DFT results

HISS gives the N_O defect in a-In-Ga-Zn-O with a cation ratio of In:Ga:Zn = 4:2:3 (mean over sites, Fermi level at the conduction band minimum, against ½N2 and ½O2) (remark: a learned potential made the glass; not checked against measurements, and a related check on crystals missed; a single hole may be bound too weakly) an E_f (q = 0) of 4.80 eV.
r2SCAN+rVV10//rev-vdW-DF2 predicts that Ni–(cyclic CCHCHCHCH) fragment on the Ni(111) surface (remark: the same calculation in rev-vdW-DF2 missed its lab check) has a formation energy referenced to solid Ni and gas-phase CH4 and H2 of 6.47 eV.
HSE06 (relaxed in HSE06) gives the N_O defect in a-Ga-Zn-O (Ga/Zn = 1/1) (at an O site originally bonded to Ga at 1.88 Å, Ga at 1.88 Å, Ga at 1.97 Å, Fermi level at the conduction band minimum, against ½N2 and ½O2) (remark: a learned potential made the glass; not checked against measurements, and a related check on crystals missed; one site in one model) an E_f (q = +1) of 6.12 eV, an E_f (q = 0) of 4.37 eV and an E_f (q = -1) of 2.97 eV.
RPBE//rev-vdW-DF2 predicts that the cyclic adsorbate cyclo[SiSiSi] on a Rh(111) slab (remark: the same calculation in rev-vdW-DF2 missed its lab check; an adsorbate's atoms are at most weakly bonded to each other) has a formation energy (reference species: SiH4(g), H2(g)) of -3.19 eV.
RPBE//rev-vdW-DF2 gives SiCl2SiCl3 adsorbed on Si-terminated tetragonal WSi2(112) (remark: the same calculation in rev-vdW-DF2 missed its lab check; some starts fell apart, so it may be short-lived) a formation energy E_f with respect to gaseous HCl, SiH4 and H2 of -3.78 eV.
r2SCAN gives O-vacancy defect near the interface of an amorphous Al2O3 film on amorphous InGa3Zn2O8 (1.2 Å into the amorphous Al2O3 from interface 1, at a site bonded to 2 Al + 1 Ga, Fermi level at the VBM of amorphous InGa3Zn2O8, against O2 molecules) (remark: one site in one model; not checked against measurements) an E_f (q = 0) of 5.40 eV.
HISS gives N-vacancy defect near the interface between Si4O5N2 and Si(001) (4.1 Å into the amorphous Si4O5N2 from interface 1, at a site bonded to 3 Si, Fermi level at the VBM of Si, against N2 molecules) (remark: one site in one model; the defect moves or rebonds away from this site; includes a wider rearrangement of the stack; not checked against measurements) an E_f (q = +1) of 4.02 eV.
r2SCAN predicts that oxygen interstitial defect in a-Ga-Zn-O, Ga/Zn = 5/1 (at a site where it rests at charge 0 as a peroxide ion, with O bonded to Ga at 1.94 Å, Ga at 2.03 Å, and O bonded to Ga at 1.91 Å, Ga at 2.08 Å, Fermi level at the conduction band minimum, against ½O2) (remark: a learned potential made the glass; not checked against measurements, and a related check on crystals missed; a single hole may be bound too weakly; one site in one model; a lower form of another sort isn't counted) has an E_f (q = -1) of -0.27 eV.